DFT results

formula  space group  system  theory  remark  ionization potential [eV]
orthorhombic InAl$_2$NP$_2$(100)  Imm2  3.8 Å film  HSE12s  -  6.39
trigonal AgInP$_2$Se$_6$  P-31c  two-dimensional (2D) nanosheet, 1 layer  rVV10  -  5.50
tetragonal Hg$_3$SeTe$_2$(100)  I-4m2  9.1 Å film  DFT (PBEsol)  -  4.97
monoclinic ordered Bi$_2$Se$_{0.5}$Te$_{2.5}$(010)  C2/m  8.7 Å film  mBEEF  -  5.26
orthorhombic BeZnSe$_2$(010)  Pmc2$_1$  13.2 Å film  r2SCAN meta-GGA  -  5.91
Ge4S2SeTe  P21/m  (010) surface, 3.9 Å film  WC  -  4.84
cubic K$_2$LaO$_6$At(110)  Fm-3m  6.1 Å film  DFT (PBEsol)  -  5.56
CdHgZn2Te4  Cm  (010) surface, 6.6 Å film  HSE12  -  5.96
orthorhombic Sn$_2$ZnO$_3$  Pmn2$_1$  two-dimensional (2D) nanosheet, 2 layers  r2SCAN+D3(BJ)  -  5.14
ZnAlPS  -  film, in (11-20) orientation,, about 13 Å thick (on the ordered crystal's own axes), with N for the outermost P  optB86b-vdW  -  5.52
monoclinic Hf$_4$ZrS$_8$Te$_2$  C2/m  two-dimensional (2D) nanosheet, 1 layer  rVV10  -  5.17
rhombohedral ordered Hf$_{0.25}$Zr$_{0.75}$Se$_2$  R-3m  two-dimensional (2D) nanosheet, 1 layer  rev-vdW-DF2  -  5.80
Ca$_2$MnBr$_6$  -  Te dopant on a Br site (next to 2 Ca and 1 Mn) in a sheet, 1 in 18  DFT (PBEsol)  doubtful  5.93
hexagonal TlCoCl$_3$ (thallium cobalt trichloride)  P6$_3$/mmc  (10-10) slab, 5.9 Å film  HSE06 hybrid DFT  doubtful: this k-mesh is coarse for a metal  7.13
orthorhombic K$_2$CuNbSe$_4$(100)  Fddd  7.1 Å film  HISS  -  3.99
tetragonal YAgSe$_2$(100)  P-42$_1$m  16.6 Å film  HSE06 hybrid DFT  -  6.38
orthorhombic H$_2$MnOCl$_2$(100)  Pnma  4.4 Å film  DFT (PBEsol)  -  5.20
MgZnO2  P4/nmm  (100) surface, 6.0 Å film  r2SCAN+rVV10  -  4.89
orthorhombic Cd$_2$Zn$_3$S$_3$Se$_2$(100)  Imm2  4.0 Å film  HSEsol+SOC  -  6.47
tetragonal MgSO$_4$ (magnesium sulfate)  I-4  (100) slab, 5.2 Å film  r2SCAN+D3(BJ)  -  8.55
rhombohedral Mg$_2$Cd$_3$STe$_4$(11-20)  R3m  8.9 Å film  HSE06 hybrid DFT  -  6.00
orthorhombic MgSn$_2$Sb$_2$(100)  Cmc2$_1$  4.7 Å film  r2SCAN meta-GGA  -  4.37
trigonal Cd$_2$ZnSe$_3$(11-20)  P3m1  4.2 Å film  PBEsol+D3  -  5.83
MgC2  P42/mnm  (100) surface, 15.7 Å film  DFT (PBEsol)  -  6.14